r²SCAN+rVV10 predicts that lead tungstate (101) with a rhodium(001) overlayer (remark: this method failed a lab check: a work of adhesion's change between two substrates) has a work of separation of 1.02 J/m², a work of adhesion (at most twice the metal's surface energy) of 1.02 J/m² and a contact angle of 132 degrees.
r²SCAN+rVV10 predicts that an a-Ge3N4/germanium(001) stack, slab 3 of 3 (remark: an idealized interface; not checked against measurements) has an inverse interface capacitance with frozen ions of -0.2 m²/F and an added equivalent oxide thickness with frozen ions of -0.1 Å.